We ran HSE03 on a lead-on-indium substitution (Pb_In) in In2 Pt1 (Fm-3m) (substituted fraction x = 1/16) and found that its density of states within about 0.4 eV of the Fermi level is 0.385 states/eV per atom. When NiF2 (P42/mnm) is measured, the band gap is 9.0 eV and the ordered moment is 2 μB (rutile, for Ni). We ran DD-RSH-CAM on rutile NiF2 (P42/mnm) and found that its calculated widest gap near the Fermi level is 9.130 eV, its calculated gap between filled and empty levels is 9.130 eV and its largest spin moment on one atom is 1.873 μB. When Ca4InSb (P4/mmm) is calculated with TM, the density of states within about 0.4 eV of the Fermi level is 0.428 states/eV per atom. We ran DFT-HSE06 on a neutral Ge interstitial in Cd4SnGeO8 (C2/m) (28-atom cell, from the pure elements) (remark: doubtful: it includes the strain energy of another functional's geometry) and found that its formation energy is 2.12 eV. We ran HISS on the (110) facet of Nb2 Rh3 Zn1 (P4/mmm) (d_slab = 4.1 Å) and found that its work function is 4.30 eV. When a strontium-on-ytterbium substitution (Sr_Yb) in As3 Yb4 (I-43d) (substituted fraction x = 1/16) is calculated with TASK, the density of states within about 0.4 eV of the Fermi level is 0.590 states/eV per atom. We ran DFT-r2SCAN on the neutral calcium self-interstitial (Ca_i) in Ca2 O7 Ru2 (Imma) (44-atom supercell) (remark: doubtful) and found that its density of states within about 0.4 eV of the Fermi level is 0.188 states/eV per atom, its spin polarisation near the Fermi level is -42.87 %, its net spin moment of the cell is 12.38 μB and its largest spin moment on one atom is 1.698 μB. We ran DFT-HSE06 on La2 O2 Sn3 Y4 (I4/mmm) (remark: doubtful: it includes the strain energy of another functional's geometry) and found that its formation energy is -1.70 eV per atom.